First-principles data

According to r²SCAN+rVV10, the band of the Ga-O stretch of OH bonded to Ga (the higher in wavenumber of 2 such; one mode per cell) at the reacting site before the step O-H* + O-ZnEt* → (O)2Zn* + C2H6 (earlier: ZnEt2 binds at O-H and loses Et as C2H6) on amorphous InGaZnO4 surface model (OH coverage = 6.9 nm⁻²) (simulation cell of 1.2 nm²) (remark: not checked against measurements; one small patch, and a learned potential made the glass) has an IIR per cell (E ⊥ surface) of 14 km/mol.
At the r²SCAN+rVV10 on rescaled r²SCAN geometries level, interstitial He diffusion in CoSi2 in Fm-3m (He kicks out Co and takes its lattice site en route) (remark: not checked against measurements) shows an Em (3D diffusion, without ZPE) of 2.48 eV and a ZPE-corrected 3D migration barrier (ZPE from r2SCAN) of 2.47 eV.
At the ωB97M-V/SMD//B3LYP-D4 level, the aqueous oxidation of the Si-Si bond of Si(SiH3)3-SiH3 (a silicon cluster model) by H2O2 with F⁻ (multi-step oxidation pathway, 3 extra explicit waters, 1 mol L⁻¹ pre-associated etchant) (remark: this method missed its lab check; no saddle was found, so a constrained structure stands in for it) shows an electronic energy of the first transition state relative to the separated reactants (Si-F forms and Si-Si breaks) of 9.7 kJ/mol.
At the DFT-PBEsol level, Hf diffusion along the [1-210] symmetric tilt boundary with a (10-12) boundary plane in hcp Ru (remark: the same calculation in r2SCAN missed its lab check) shows an activation energy for diffusion along [1-210] (including any defect formation energy) of 3.93 eV, an activation energy for diffusion along [10-1-1] (including any defect formation energy) of 5.01 eV, a change in diffusion activation energy from bulk to boundary (direction of lowest activation energy) of -1.18 eV and an activation enthalpy of s·δ·Dgb relative to volume diffusion, lowest-energy direction of -2.11 eV.
At the rev-vdW-DF2 level, the band of the C-C stretch of CH bonded to two C and Hf (mixed with the bend of CH bonded to two C and Hf; C-C stretch of CH3 bonded to C; the highest in wavenumber of 3 such; 2 modes per cell) at the reacting site after the step O-H* + Hf(MeCp)2Me(OMe) → O-Hf(MeCp)2(OMe)* + CH4 on OH-terminated α-cristobalite SiO2(101) with 4.9 single Si-OH groups per nm² (simulation cell of 1.6 nm²) (remark: the product may have lower forms) shows a mean length of the bonds involved in the stretch of 1.421 Å.
According to LAK on r²SCAN geometries, an In atom (bonded to 6 O; 3.77 Å from the defect) at an O vacancy (charge 0; the missing O was bonded to 2 In and 1 Ga; nearest metals Ga at 1.6 Å, In at 2.0 Å, In at 2.6 Å, In at 3.1 Å and In at 3.4 Å) in a-InGaO (In:Ga = 2:1) (remark: such values missed their lab check, which had only other elements; a learned potential made the glass) has a nuclear quadrupole interaction constant C_Q(¹¹⁵In) of 212 MHz.
According to DFT-r2SCAN, C on Si's site near the interface of nitrided SiO2 on the polar faces of 4H-SiC (1.1 Å into the 4H-SiC from interface 2, the C face, (000-1), of 4H-SiC against nitrided SiO2, at a site bonded to 2 C + 2 N) (remark: one site in one model; one charge is only metastable; the same calculation in HSE06 missed its lab check) has a thermodynamic charge-state transition energy (-2/-3) measured from the valence band top of 4H-SiC of 3.49 eV.
According to r²SCAN molecular dynamics, the recoil ejection of SiHO from the surface of Si0.5Ge0.5(100)-(2×1) with one H per dimer atom plus 3.3 additional O per nm² (E_kick = 11.79 eV away from the surface along its normal, on SiHO as a whole incl. bridging ligands, single run, 1 Si-Ge, 1 Si-O and 1 O-Si anchoring bonds, Si 1.36 Å below the topmost atom, 1.22 nm² cell, 0 K) has a maximum restoring force on SiHO of 7.49 eV/Å, a SiHO rise at max. force of 0.620 Å, a polar ejection angle θ of SiHO at the moment of escape of 19 deg, an in-plane COM kinetic energy of the outgoing SiHO as it escapes the surface of 0.08 eV, a rovibrational kinetic energy of SiHO as it clears the surface of 0.46 eV and a slab kinetic energy as SiHO clears the surface of 2.41 eV.
At the LAK on r²SCAN geometries level, a Ga atom (bonded to 5 O; 2.52 Å from the defect) at interstitial H (charge +1; as a hydroxyl; nearest metals Ga at 2.4 Å, Ga at 2.5 Å, Ga at 2.6 Å, Ga at 3.0 Å and Ga at 3.4 Å) in a-InGaO (In:Ga = 1:5) (remark: such values missed their lab check; a learned potential made the glass) shows a ⁷¹Ga C_Q of 27.7 MHz.
At the r²SCAN+rVV10 level, the etch step (*N)3SiF + HF(g) + NH3(g) → (*N)2SiF2 + *NH + NH3(g) (HF breaking the Si-N back bond, with NH3 as the proton's relay) on (10-10)-oriented β-Si3N4 covered by NH2 and NH species at respective areal densities of 4.5 and 4.5 per nm² (in-plane cell area of 1.32 nm²) shows a shift in the out-of-plane dipole per cell relative to the pre-step surface (positive toward vacuum, after reaction and loss of any volatile product) of 0.01 e Å.
At the DD-RSH-CAM level, Fe_Ti in rhombohedral BaTiO3 shows a d_min(Fe–O), q = +4 of 1.92 Å, an off-centre displacement of the Fe atom at charge +4 of 0.36 Å, a d_min(Fe–O), q = +1 of 1.95 Å, an off-centre displacement of the Fe atom at charge +1 of 0.33 Å, a d_min(Fe–O), q = -1 of 2.02 Å and an off-centre displacement of the Fe atom at charge -1 of 0.10 Å.
According to r²SCAN ΔSCF on r²SCAN+rVV10 geometries, a Cl atom (in Cl2HSi; bonded to Si; Cl-Si 2.11 Å) of reacted SiHCl3 (split into Cl2HSi (on O) and Cl (on Zn)) on hydroxylated wurtzite ZnO(0001), with 5.6 bridging OH per nm² (coverage 0.92 per nm²) (remark: its lab check passed, but had no case like this; the slab has an unscreened polarization field; the slab's own field lowers the top's lines by roughly 0.2 eV against the substrate's; other products may be lower) has a binding energy Eb of the chlorine 2p3/2 level with respect to the vacuum level of the surface without adsorbates (calibrated to one measured line) of 203.35 eV.
According to PBEsol on HSE06 geometries, the (H_i + Ag_Si) complex in diamond cubic Si (charge 0, spin 1, about C3v symmetry, nucleus: Si with 3 Si at 2.32 to 2.33 Å and 1 Ag at 2.44 Å, with the most spin, mean of 3 alike) (remark: not fully relaxed; the isotropic part lacks core polarization) has a ²⁹Si Fermi contact term of -31.1 MHz and an anisotropic HF interaction constant b for ²⁹Si (defined by A∥ = a + 2b) of -14.1 MHz.
At the DFT-HSE06 level, the (v_O + Ti_Hf) complex in hafnon (HfSiO4) (charge +1, spin 1/2, about Cs symmetry, nucleus: Ti with 7 O at 2.02 to 2.50 Å, part of the defect and with the most spin) (remark: not checked against measurements) shows a nuclear quadrupole coupling constant CQ of ⁴⁷Ti of -36.3 MHz and an EFG asymmetry parameter η of 0.32.
According to PBEsol at r²SCAN's lattice, the (P_In + Be_In) complex in zinc-blende InP in F-43m (charge +1, Cs symmetry, local vibrational mode: the 2nd highest of 14 found about its light atoms) (remark: further local modes may be missing; the cell may be too small) has an ω_harm (64-site cell, 1 k-point) of 452 1/cm.
According to HSE06 ΔSCF on r²SCAN+rVV10 geometries, an F atom (bonded to C; one of 2 alike) of intact adsorbed CHF3 on fluorinated monoclinic HfO2(-111), with 18.3 F per nm² (coverage 0.76 per nm²) (remark: not checked against measurements; the surface is metastable, as it has a lower form) has a F 1s core-level shift (CLS) from the line of F bound to C in gas-phase CHF3 of -0.13 eV.
At the DFT-r2SCAN level, an O atom (bonded to 1 In and 2 Ga; 3.10 Å from the defect) at an O vacancy (charge +2; the missing O was bonded to 1 In and 2 Ga; nearest metals Ga at 1.9 Å, Ga at 2.1 Å, In at 2.4 Å, In at 3.4 Å and In at 3.6 Å) in a-InGaO (In:Ga = 1:1) (remark: such values missed their lab check; a learned potential made the glass) shows a ¹⁷O quadrupolar coupling constant C_Q of 4.83 MHz and an EFG asymmetry parameter η of 0.45.
According to PBEsol ΔSCF on HSE06 geometries, an As atom (bonded to 1 O at 1.79 Å, 1 Ga at 2.56 Å and 1 In at 2.70 Å; bonded to the added O; 0.9 Å into the In0.5Ga0.5As from the interface) at an As dangling bond (backed by one As, one Ga and one In) with O in place of the As (charge 0; 1.5 Å into the In0.5Ga0.5As from the interface) in a stack of Al2O3 on As-terminated In0.5Ga0.5As(001) (remark: atoms' shifts narrowly missed their lab check; one small model of the interface; the alloy is an ordered stand-in) has a defect-induced shift in the As 3d binding energy of the same atom of 0.28 eV, an initial-state contribution to the As 3d core-level shift relative to the same atom without the defect of 0.20 eV and a contribution of final-state screening to the arsenic 3d XPS shift compared with the same atom without the defect of 0.08 eV.
At the PBEsol on HSE06 geometries level, Sc on Al's site next to Si on Al's site in wurtzite AlN in P63mc (charge 0, spin 1/2, about C1 symmetry, nucleus: Si with 4 N at 1.71 to 1.79 Å, part of the defect, 3.18 Å from the atom with the most spin) shows a net unpaired spin inside the atomic Voronoi polyhedron of 0.016 electrons.
At the RPBE//rev-vdW-DF2 level, an adlayer of IrCp on Ir(100) (A = 1.19 nm²) (remark: not checked against measurements; a forced packing, past saturation) shows an adlayer formation energy per adsorbate at 5.0/nm², with bulk Ir, gaseous CH4 and gaseous H2 as reference states of 7.42 eV.
At the rev-vdW-DF2 level, the surface reaction Si3H8* → SiH3SiH2* + SiH3* on the Si termination of HfSi(210) indexed with b < c < a shows a d(Si–Si) at the saddle point for the bond being cleaved of 2.88 Å, a TS imaginary mode frequency with a frozen slab (absolute value) of 20 1/cm, a q_ads(TS), net Bader charge of -1.48 e and a change in forward activation energy on including zero-point energy of -0.02 eV.
At the r²SCAN+rVV10 level, a C atom (in a molecule with no bond to the surface; bonded to 2 H, C and P) of intact adsorbed BuPO3H2 on (0001)-oriented α-Al2O3 with its surface hydroxylated to 15.3 bridging OH per nm² (areal coverage of 0.73 per square nanometer) shows an interatomic distance between bonded C and H atoms of 1.09 Å, a d(C–C) of 1.53 Å, an interatomic distance between bonded C and P atoms of 1.79 Å and a height above the topmost non-hydrogen atom of the adsorbate-free surface of 4.7 Å.
According to DD-PBE0 on HSE06 geometries, the (Ta_Zr + Si_Zr) complex in baddeleyite (ZrO2) (charge 0, spin 1/2, about C1 symmetry, nucleus: Zr with 7 O at 2.04 to 2.28 Å, 3.47 Å from the atom with the most spin) (remark: not checked against measurements; this charge is never the stable one) has an e²qQ/h (⁹¹Zr) of -18.4 MHz.
At the r²SCAN on r²SCAN+rVV10 geometries level, a free-standing wurtzite (P6_3mc) GaN(0001) slab with 7 cation layers (p(2×2), +P face capped with 3 OH⁻ and −P face with 3 H⁺, 1 Al on Ga sites per 35 Å², dopants in the central layers) (remark: not checked against measurements) shows a solution energy (taking up wurtzite AlN and giving off wurtzite GaN) of 0.029 eV per Al.